Computed values

PBEsol on HSE06 geometries gives the zinc–cadmium complex (ZnGa–CdGa) in hexagonal gallium mononitride (charge 0, spin 1, about C1 symmetry, nucleus: Ga with 4 N at 1.93 to 1.95 Å, 1.93 Å from the atom with the most spin, mean of 2 alike) (remark: the sign means little, as η is near 1) a ⁶⁹Ga quadrupolar coupling constant CQ of -6.08 MHz.

DD-PBE0 on HSE06 geometries gives bromine substituting for oxygen (BrO) in monoclinic gallium sesquioxide (charge +2, spin 1/2, on the O site with 3 Ga at a mean 1.91 Å, about C1 symmetry, nucleus: Ga with 5 O at 1.90 to 2.05 Å and 1 Br at 2.64 Å, 4.91 Å from the atom with the most spin) (remark: this charge is never the stable one) a ⁶⁹Ga quadrupolar coupling constant CQ of 17.0 MHz and a Voronoi atomic spin population ρ of 0.013 electrons.